Simulation summary

gaseous SF4Br, name: bromotetrafluorosulfur | CCSD(T)//ωB97X-D3(BJ) (remark: not checked against measurements; a species has a lower, rearranged form; the neutral has a lower form; this method's vertical and adiabatic electronic energies are in an impossible order, so at least one is poor) | adiabatic electron affinity (EA_a): 4.88 eV
gaseous La(CF3)2, name: bis(trifluoromethyl)lanthanum | B2GP-PLYP-D3(BJ)//ωB97X-D3(BJ) (remark: not checked against measurements; the neutral has a lower form; this method's vertical and adiabatic electronic energies are in an impossible order, so at least one is poor) | adiabatic electron affinity including structural rearrangement of the anion: 3.03 eV
gaseous Ga(NH2)(NHtBu)2, name: amidobis(tert-butylamido)gallium | ωB97M-V//ωB97X-D3(BJ) (remark: not checked against measurements; the ion is at best metastable) | adiabatic electron affinity (EA_a): -0.11 eV | vertical detachment energy of the anion: 1.06 eV
gaseous TaO(OH)(OtBu)2, name: bis(tert-butoxo)(hydroxo)oxotantalum | B2GP-PLYP-D3(BJ)//ωB97X-D3(BJ) (remark: not checked against measurements; the ion is at best metastable) | AEA (anion consists of loosely bound fragments): 0.01 eV | vertical electron detachment energy of the weakly bound anionic fragment complex: 3.54 eV
gaseous WO2, name: tungsten dioxide | r2SCAN-D4//ωB97X-D3(BJ) | adiabatic electron affinity (EA_a): 2.10 eV
gaseous BMe2(CH2Ph), name: (benzyl)dimethylborane | PBE0-D3(BJ)//ωB97X-D3(BJ) (remark: not checked against measurements; the ion is at best metastable) | adiabatic electron affinity including structural rearrangement of the anion: -0.32 eV | vertical detachment energy of the rearranged anion: 0.60 eV
gaseous AsCl(hmds), name: (bis(trimethylsilyl)amido)chloroarsenic | ωB97M-V//ωB97X-D3(BJ) (remark: not checked against measurements) | adiabatic electron affinity (EA_a): 1.62 eV
gaseous TaOF, name: fluorooxotantalum | B2GP-PLYP-D3(BJ)//ωB97X-D3(BJ) (remark: not checked against measurements; lacks much of the ion's spin-orbit lowering) | adiabatic electron affinity (EA_a): 1.65 eV
gaseous FeI2(CO)2, name: dicarbonyldiiodoiron | CCSD(T)//ωB97X-D3(BJ) (remark: not checked against measurements; a ground state's spin is unsure) | adiabatic electron affinity (EA_a): 2.93 eV
gaseous MnCp(OH2), name: aqua(cyclopentadienyl)manganese | ωB97M-V//ωB97X-D3(BJ) (remark: not checked against measurements; a ground state's spin is unsure) | AEA (anion consists of loosely bound fragments): 0.89 eV
gaseous Hf(NHtBu)(OMe)3, name: (tert-butylamido)trimethoxohafnium | ωB97M-V//ωB97X-D3(BJ) (remark: not checked against measurements; the ion is at best metastable) | adiabatic electron affinity (EA_a): -0.68 eV | vertical detachment energy of the anion: 0.28 eV
gaseous Mo(CO)2, name: dicarbonylmolybdenum | r2SCAN-D4//ωB97X-D3(BJ) (remark: a ground state's spin is unsure) | adiabatic electron affinity (EA_a): 1.39 eV
gaseous SiCl2(PMe3), name: dichloro(trimethylphosphine)silicon | r2SCAN-D4//ωB97X-D3(BJ) (remark: not checked against measurements) | AEA (anion consists of loosely bound fragments): 0.45 eV | vertical electron detachment energy of the weakly bound anionic fragment complex: 1.82 eV
gaseous GaCl2(NiPr2), name: dichloro(diisopropylamido)gallium | B2GP-PLYP-D3(BJ)//ωB97X-D3(BJ) (remark: not checked against measurements) | adiabatic electron affinity (EA_a): 1.07 eV | vertical detachment energy of the anion: 2.19 eV
gaseous WO3, name: tungsten trioxide | CCSD(T)//ωB97X-D3(BJ) | adiabatic electron affinity (EA_a): 3.44 eV